Crystal	Symmetry	System	Theory	Result
AuAlTe2	#122	-	r²SCAN	mean atomic volume 30 Å3/atom
MnCu2Ga	#225	-	GGA-PBEsol	density of electronic states g(E) within roughly 0.2 eV on either side of the Fermi level 0.329 states/eV per atom; mean magnitude of the group velocity on the Fermi surface 7.492 10⁵ m/s; spin polarisation in the vicinity of the Fermi level 1.90 %; G_VRH 36.67 GPa; isotropic Young's modulus in the Voigt–Reuss–Hill (VRH) scheme 101.3 GPa; single-crystal elastic constant C11 148.2 GPa
KLi2F3	#139	-	GGA-PBEsol	theoretical energy band gap 6.9 eV
ZnPbO3	#155	-	GGA-PBEsol	mean atomic volume 12 Å3/atom
SnGe2Se6	#15	-	MACE-MPA-0+D3(BJ) (machine-learned potential)	mean atomic volume 27 Å3/atom
Cs2PoBr2Cl4	I4/mmm	-	AM05+SOC	theoretical energy band gap 2.2 eV
CsLaIn2Br6	#146	-	PET-OMat-S (machine-learned potential)	ΔEf -1.6 eV per atom
MnFe3	#221	-	r²SCAN	magnetization M 3.0 Bohr magnetons per atom
ZrP2O6F2	#164	(0001) in-plane biaxial strain of +2%	TPSS	theoretical energy band gap 4.2 eV
IrCu2	#12	-	r²SCAN	mass density 14.09 g/cm^3; mean nearest-neighbour distance 2.567 Å; lattice constant a 8.180 Å; lattice parameter b 3.729 Å; c-axis length 5.172 Å; conventional unit cell angle β 107.4 deg
Sr2BN2I	#166	-	GGA-PBEsol	lowest optical phonon frequency at Γ (imaginary shown as negative) 50.69 cm-1; directionally averaged lattice thermal conductivity κL at 300 K 4.112 W/m·K; κL perpendicular to c at 300 K 5.122 W/m·K; κL along the c axis at 300 K 2.090 W/m·K; mean κ_lat of the monoisotopic crystal at T = 300 K 4.130 W/m·K; relative permittivity εr (electronic contribution, averaged over directions) 4.036
Lu4N2S2Se	#12	at the lattice parameters of Y4N2S2Se	r²SCAN	theoretical direct gap Eg,dir 2.097 eV